Simulation summary

Compound, Space group, Functional, Result
Pd4GePb, "P-6m2, No. 187", SevenNet-l3i5 (machine-learned potential), elastic constant C44 12.35 GPa
CrVP2, "P-3m1, No. 164", PET-OMat-S (machine-learned potential), elastic constant C44 221.0 GPa; Poisson's ratio (Hill average) 0.206; longitudinal speed of sound in a polycrystal 8.061 km/s; transverse speed of sound in a polycrystal 4.905 km/s; elastic Debye temperature 690.4 K
In6ScBN8, P-42m, MACE-MPA-0 (machine-learned potential), elastic constant C44 64.25 GPa
PtCdSeTe, "P4/mmm, No. 123", PET-OMAD-S (machine-learned potential), elastic constant C44 12.50 GPa; Poisson's ratio (Hill average) 0.368; longitudinal speed of sound in a polycrystal 3.699 km/s; transverse speed of sound in a polycrystal 1.690 km/s; elastic Debye temperature 203.4 K